DFT results

crystal	space group	case	method	remark	result
amorphous SiO2 with a methylated surface, used as a model of SiOCH, having 2.8 Si-CH3 and 1.4 OH per square nanometer	-	(tert-butylimido)tris(dimethylamido)tantalum adsorbed on a full inhibitor layer of (dimethylamino)trimethylsilane (bound by SiMe3(NMe2) + H* → SiC3H9* + C2H7N; 0.7 per nm²), A = 1.45 nm² per cell	r²SCAN+rVV10	not checked against measurements; one patch of a glass that a learned potential made; the slab may have a lower form	E_ads of the molecule (negative = bound) -0.93 eV
Ir	Fm-3m	interstitial S at the 1/2⟨110⟩ edge dislocation, Burgers vector 1/2⟨110⟩, line along ⟨112⟩, glide plane (111), one defect per 9.4 Å of line	GGA-PBEsol	the same calculation in r2SCAN missed its lab check in other metals	segregation energy to the dislocation, sign chosen so that positive means attraction 4.93 eV
gaseous AlMe(iBu)	-	name: isobutyl(methyl)aluminium	ωB97M-V//ωB97X-D3(BJ)	-	energy of the optimised cation relative to the vertically ionised molecule -1.01 eV; anion relaxation energy (E_relaxed − E_neutral geometry) -0.33 eV
C(0001) (graphite)	-	one impact of a neutral 5 eV Ar atom, θi = 60° from the normal, impact parameters b1 = 1.38 Å and b2 = 1.31 Å (both top-layer C), Ts = 0 K, depth = 0 at the topmost host atom, negative above	r²SCAN molecular dynamics	the total energy wasn't well conserved; one trajectory, not a mean	E_kin of the slab at 1.3 fs 0.00 eV; E_kin of the slab at 15.6 fs 0.01 eV; E_kin of the slab at 28.6 fs 0.03 eV; E_kin of the slab at 41.6 fs 0.10 eV; E_kin of the slab at 57.2 fs 0.31 eV; E_kin of the slab at 72.8 fs 0.49 eV
N on O's site in amorphous In-Ga oxide (In:Ga = 3:1)	-	at an O site originally bonded to Ga at 2.01 Å, In at 2.07 Å, In at 2.08 Å, In at 2.28 Å, Fermi level at the conduction band minimum, against ½N2 and ½O2	DD-PBE0	a learned potential made the glass; not checked against measurements, and a related check on crystals missed; one site in one model	charged-state formation energy (q = +1) 5.51 eV; charged-state formation energy (q = -1) 3.65 eV
bare, unpassivated amorphous InGaZnO4	-	C atom (bonded to 3 H and N; C-N 1.47 Å) of intact adsorbed Sn(NMe2)4, surface coverage 0.86 nm⁻²	r²SCAN ΔSCF on r²SCAN+rVV10 geometries	not checked against measurements; one small patch, and a learned potential made the glass	C 1s XPS peak shift in binding energy, referenced to the C site bonded to 3 H and N in the gas-phase TDMASn precursor 0.70 eV; initial-state contribution to ΔEB(C 1s), referenced to the C site with one N and 3 H neighbors in Sn[N(CH3)2]4(g) 1.96 eV; final-state (screening) part of the C 1s shift (relative to C bonded to 3 H and N in gaseous Sn(NMe2)4) -1.26 eV
baddeleyite-type HfO2	-	nitrogen at an interstitial site paired with hydrogen at an interstitial site, charge +1, spin 1/2, about C1 symmetry, nucleus: H with 1 N at 1.05 Å and 1 Hf at 2.48 Å, part of the defect, 1.05 Å from the atom with the most spin	HSE	this charge is never the stable one	¹H isotropic hyperfine coupling constant -45.4 MHz; ¹H dipolar hyperfine coupling T (A∥ = a_iso + 2T) 24.3 MHz; Voronoi atomic spin population ρ 0.037 electrons; PAW-sphere s spin population of the atom -0.011 electrons; Np↑ − Np↓ in the atom's PAW sphere 0.006 electrons
surface formed when 5.1 H atoms per nm² are added to clean Si(100) with p(2×2) dimer buckling	-	recoil ejection of SiH from the surface, single trajectory, recoil energy 9.696 eV, whole SiH group kicked along the outward surface normal, 3 Si–Si bonds to the surface, group's Si atom 1.39 Å below the topmost atom, 1.18 nm² cell, 0 K	r²SCAN molecular dynamics	-	SiH displacement along the outward normal at t = 6.84 fs 0.54 Å; SiH displacement along the outward normal at t = 14.16 fs 1.05 Å; SiH displacement along the outward normal at t = 22.79 fs 1.56 Å; SiH displacement along the outward normal at t = 32.39 fs 2.02 Å; SiH displacement along the outward normal at t = 44.21 fs 2.51 Å; SiH displacement along the outward normal at t = 58.69 fs 3.01 Å
Ru(0001)-(2×2) with 0.25 ML of O in hcp sites	-	N atom (in C4H12N2Si; bonded to 2 C and Si, and to Ru of the surface) of reacted SiH2(NMe2)2 (split into C4H12N2Si (on O and Ru) and 2 × H (on Ru)), surface coverage 0.99 nm⁻²	r²SCAN on r²SCAN+rVV10 geometries	other products may be lower	N Bader charge (ground state) -1.41 e; Bader charge of N with the core hole (hole charge included) -1.29 e; ΔN_Bader of the adsorbate (core-hole state minus ground state, overestimates charge transfer) 0.59
Ir6/Cu(100)	-	lowest-energy structure found, unreacted with the surface	RPBE	the same calculation in r2SCAN+rVV10 missed its lab check; a larger cell may hold a lower, longer shape	binding energy per atom relative to isolated adatoms (positive = bound) 1.10 eV; reaction energy for cluster(N) → cluster(N−1) + isolated adatom, all adsorbed 2.14 eV; excess energy per atom relative to the bulk metal 1.13 eV; E_bind per atom, free-atom reference (positive = stable) 5.40 eV; E_frag (4 + 2 atoms, fragments adsorbed) 2.28 eV
non-crystalline In-Ga oxide of metal composition In:Ga = 1:1	-	Ga atom (bonded to 5 O at 1.84 to 2.18 Å), pristine, quenched model 1	HSE06 on r²SCAN geometries	such values missed their lab check; a learned potential made the glass	⁷¹Ga quadrupolar coupling constant C_Q -15.9 MHz
gaseous SbCl2(NMe2)	-	name: dichloro(dimethylamido)antimony	ωB97M-V without VV10//ωB97X-D3(BJ)	-	μ 3.16 D